| Formula | Symmetry | System | Theory | Remark | Result |
|---|---|---|---|---|---|
| HfTiAsP | No. 186 | - | OFR2 | - | mean atomic volume 17.2 Å³ per atom |
| TiNi3SiGe | P-6m2 | at 6 GPa | DFT (r2SCAN) | - | unit-cell edge length a 4.104 Å; length of lattice vector c 4.951 Å; crystallographic density D_x 7.465 g/cm3; average nearest-neighbor distance ⟨d_NN⟩ 2.386 Å; shortest Ge–X distance (X in the first shell) 2.369 Å; longest Ge–neighbour distance in the first coordination sphere 2.687 Å |
| Y6As2Sb3Bi | No. 12 | - | OFR2 | - | DOS within ~0.4 eV of E_F 0.132 states/eV per atom |
| CaCu2As2 | No. 129 | - | SevenNet-0 (machine-learned potential) | - | lowest optical phonon frequency at Γ (imaginary shown as negative) 40.03 cm⁻¹ |
| NpBi | Fm-3m | - | MACE-MPA-0 (machine-learned potential) | - | mean atomic volume 32.7 Å³ per atom |
| Ti4RuCo4Ni | No. 123 | - | DFT-PBEsol | - | mean atomic volume 12.4 Å³ per atom |
| BeZnSeTe | No. 25 | ε_biax = -2% in the (010) plane | evGW@r2SCAN | - | calculated band gap 2.62 eV |
| La2OsCuSi4 | No. 38 | - | DFT (r2SCAN) | - | calculated band gap 0.00 eV |
| PbZrN2 | No. 166 | - | GW (G₀W₀@HSE06) | - | calculated minimum vertical band gap 1.704 eV |
| Co5Ge3 | No. 65 | - | PET-OMat-S (machine-learned potential) | - | arithmetic mean of the Voigt and Reuss shear moduli 82.64 GPa; VRH Young's modulus 215.1 GPa; Poisson's ratio (Hill) 0.301; polycrystalline longitudinal sound velocity 5.655 km s⁻¹; v_t (polycrystal) 3.015 km s⁻¹; Debye characteristic temperature from elastic data 441.7 K |
| InGaB2As4 | No. 8 | P = 10 GPa | hybrid DFT (HSE06) | - | calculated minimum vertical band gap 0.993 eV; median of the optical transition energies 5.224 eV |
| Zn6SSe2Te3 | Aem2 | - | hybrid DFT (HSE06) | - | energy relative to the Pmm2 ordering -0.938 meV per atom |
| WMo2S2Te4 | No. 156 | - | rev-vdW-DF2 | - | calculated band gap 0.00 eV |
| Pd4NiCoSn2 | No. 47 | - | SevenNet-0 (machine-learned potential) | without LO-TO splitting | highest optical phonon frequency at Γ 188 cm⁻¹ |
| MgHgCdTe3 | No. 156 | - | PBE0@PBE | - | calculated minimum vertical band gap 1.648 eV |
| CaZnCdSO6 | No. 146 | - | DFT-PBEsol | - | m_e* 0.32 m0 |